Computed values

intermetallic GdMgSn(110) slab in I4/mmm / r2SCAN / surface energy σ 0.98 J/m²
V3Te in Pm-3n / r2SCAN / magnetization M 0.00 μB per atom
copper aluminum telluride (CuAlTe2) in I-42d, temperature: 600, bands: hse06, carriers: holes, doping: 19 / r2SCAN's bands fitted to HSE06's (with spin-orbit coupling) / E_g used (HSE06+SOC) 2.07 eV
Hf2Pt3 in Cmcm / r2SCAN+rVV10, from the optical spectrum / ω_p,intra 4.30 eV
bismuth indium selenide (Bi4InSe7) in P-3m1 / r2SCAN+rVV10, for the best-conducting or the mean polarisation / interband onset energy (interband ε₂ = 1, best-conducting or average polarisation) 0.36 eV
Tl2GeS3(100) slab in P-1 / r2SCAN / surface energy σ 0.09 J/m²
Ag2HgSnTe4 in I-4 / r2SCAN / compression modulus 41 GPa
CuIn3P2Se2 in P-4m2 / r2SCAN / formation energy per atom -0.47 eV atom⁻¹
Sr4N2Cl5 in Immm / r2SCAN, with a whole hole / absorption cross-section at the first N K-edge peak with a full core hole 0.289 Mb / position of the lowest-energy peak in the nitrogen K-edge X-ray absorption spectrum calculated with a full 1s core hole 396.75 eV / first-inflection energy of the nitrogen K absorption edge with a full 1s core hole 396.3 eV / N K-edge XAS energy at maximum intensity, E_max (FCH) 401.1 eV
zinc tantalum nitride (Zn2TaN3) in Cmc2_1, temperature: 300 / HSE06 / lattice thermal cond. κ_latt ∥ c (T = 300 K, HSE06, Boltzmann eq.) 24.01 W/mK
Sc2GeTe4 in C2/m / HSEsol / volume 28.7 Å³ per atom
ZnAlAsSe in R3m / r2SCAN / aa component of the lattice thermal conductivity tensor at 300 K (BTE with r2SCAN force constants) 19.28 W/mK / BTE-calculated b-direction phonon thermal conductivity κ_ph at 300 K in r2SCAN 19.28 W/mK / phonon thermal conductivity along the c axis at 300 K from r2SCAN Boltzmann transport calculations 15.95 W/mK / r2SCAN BTE mean free path Λ_50 at 50% thermal conductivity accumulation at 300 K 93.7 nm / direction-averaged phonon thermal conductivity of the isotopically pure crystal at 300 K from the Boltzmann transport equation with r2SCAN 18.99 W/mK / 4ph scattering rate Γ_4ph normalised by the total rate for heat-carrying modes at 300 K (BTE with r2SCAN force constants) 11.3 %
lithium tungsten oxide (Li2W2O7) in P-1 / r2SCAN, on the structure from r2SCAN, of the electrons alone, at long wavelengths / n (r²SCAN) 1.865 / r2SCAN birefringence 0.204
Bi4As3S in Pm / r2SCAN, intrinsic part, bands filled at 300 K / r2SCAN SHC 307 ħ/e S/cm / r2SCAN spin Hall conductivity with spin polarization parallel to the spin current 335 ħ/e S/cm
intermetallic TiMo7 in P4/mmm / r2SCAN / volume 15.6 Å³ per atom
intermetallic ScPtZn in Cmcm / r2SCAN / ρ_calc 9.89 g/cc / formation energy ΔE_cp relative to the most competing phases -71 meV atom⁻¹ / E_coh 4.73 eV atom⁻¹ / Fermi-level density of states 0.45 per eV per atom